We ran r2SCAN on an added O atom (bonded to 6 Ti at 2.22 to 2.25 Å; 3.5 Å into the electrode from the electrode's outer plane that the polarization points towards) at O on N's site (3.5 Å into the electrode from the electrode's outer plane that the polarization points towards) in a stack of orthorhombic Hf₀.₅Zr₀.₅O₂ sandwiched between two TiN(111) electrodes with 5.6 extra O/nm² (remark: one small model of the interface; the oxide has a head-to-head domain wall) and found that its Bader charge of O (ground state) is -1.45 e. When an O atom (bonded to 1 In and 2 Ga; 2.89 Å from the defect) at an O vacancy holding one H (charge +1; as H on metal; the missing O was bonded to 1 In and 2 Ga; nearest metals Ga at 1.6 Å, In at 2.5 Å, Ga at 2.8 Å, Ga at 2.8 Å and In at 3.2 Å) in amorphous mixed oxide of indium, gallium and zinc in the atomic proportions 2:3:1 is calculated with r2SCAN (remark: not checked against measurements; a learned potential made the glass; includes a lasting rearrangement of the glass; without the cell's charged background, about 0.2 eV higher per unit of positive charge; with the core hole its sign may differ), the initial-state O 1s binding-energy shift (relative to its element's mean in the defect-free film) is -0.03 eV and the initial-state O 1s binding-energy shift (relative to the same atom without the defect) is 0.03 eV. We ran r2SCAN+rVV10 on the band of the O-H stretch of weakly hydrogen-bonded OH bonded to Si (one mode per cell) at the reacting site before the step O-MoCl4* + SiH4 → O-MoHCl3* + SiH3Cl (earlier: MoCl5 binds at O-H and loses Cl as HCl) on hydroxylated α-cristobalite SiO₂(101) (single silanols, 4.9 OH/nm²) (lateral cell size 1.6 nm²) (remark: such values missed their lab check in r2SCAN+rVV10; rough for a hydrogen-bonded group) and found that its anharmonic wavenumber (Morse estimate) is 3467 cm-1. When nitrogen at the carbon position complexed with magnesium at the silicon position in 4H-silicon carbide [P6₃mc] (4H polytype, charge 0, spin 1/2, on the hexagonal site of C and the quasi-cubic site of Si, about C1 symmetry, nucleus: C with 3 Si at 1.82 to 1.83 Å and 1 Mg at 2.08 Å, 3.4 Å from the atom with the most spin) is calculated with HSE06, the isotropic ¹³C hyperfine coupling a is 8.26 MHz, the axial ¹³C hyperfine coupling b (A∥ = a + 2b) is 4.98 MHz, the net spin on the atom (in its Voronoi cell) is 0.047 electrons, the net s spin on the atom (in its PAW sphere) is 0.002 electrons and the net p spin on the atom (in its PAW sphere) is 0.026 electrons. When the cleavage of the Si–N bond of the silicon nitride cluster model SiF₃-N(SiH₃)₂ by HF in aqueous solution (no added explicit water, 1 mol L⁻¹ etchant, associative reaction path) is calculated with DLPNO-CCSD(T)/CBS//B3LYP-D4 plus ωB97M-V/SMD solvation (remark: this method missed its lab check; the change with temperature is unreliable; ωB97M-V's Si-N barriers are far below those from measured etch rates), the log10 of the Eyring rate per bond in s⁻¹ (80 °C, 1 mol/L of etchant) is -4.0. We ran RPBE on r2SCAN geometries on an extra Pd atom in amorphous TiSi (relaxed from the largest voids, mean over sites) (remark: not checked against measurements; a learned potential made the glass) and found that its solution energy (against bulk Pd) is -0.67 eV. We ran LAK on r2SCAN geometries on a Ga atom (bonded to 4 O; to 5 O without the defect; 2.54 Å from the defect) at an O vacancy with one H 2.3 Å away (charge -1; as H on metal; the missing O was bonded to 1 In, 2 Ga and 1 Zn; the metals nearest to the vacant site are Ga at 1.6 Å, In at 1.7 Å, Ga at 2.5 Å, Zn at 2.6 Å and In at 3.7 Å) in amorphous mixed oxide of indium, gallium and zinc in the atomic proportions 1:2:1 (remark: such values missed their lab check; a learned potential made the glass; metals trap two of the electrons, and in HSE06 such forms are almost never as stable as charge +1) and found that its quadrupole coupling C_Q of ⁷¹Ga is -22.7 MHz. We ran r2SCAN on magnesium at the hafnium position in ferroelectric orthorhombic hafnium oxide (M_tot = 0 μ_B at q = 0, M_tot = 1 μ_B at q = -1) (remark: one charge is never the lowest (negative U); one vibration describes it poorly; such values missed their lab check) and found that its effective phonon energy (charge 0, along the 0/-1 configuration coordinate) is 65 meV, its Huang Rhys factor (charge -1, from the geometry of charge 0) is 130 and its effective phonon energy (charge -1, along the 0/-1 configuration coordinate) is 30 meV.